Calculated properties

Crystal, System, Theory, Saddle-point distance R(H···O) of the bond formed in the reaction [Å], Saddle-point distance R(Al···O) of the bond formed in the reaction [Å], TS bond length of the scissile O-H bond [Å], TS bond length of the scissile Al-O bond [Å], Lower limit of the transition-state imaginary vibrational frequency [1/cm]
hydroxylated α-Al2O3(0001) with 15.3 bridging OH per nm², "reaction O-H* + O-Al(OH)2* → (O)2Al(OH)* + H2O (condensation; following O-H* + AlMe3 → O-AlMe2* + CH4 and then O-AlMe2* + H2O → O-AlMe(OH)* + CH4 and then O-AlMe(OH)* + H2O → O-Al(OH)2* + CH4; the grafted Al is bonded to one O and one OH of the surface), computational cell spanning 1.37 nm^2", r2SCAN+rVV10, 1.19, 1.92, 1.24, 1.93, 831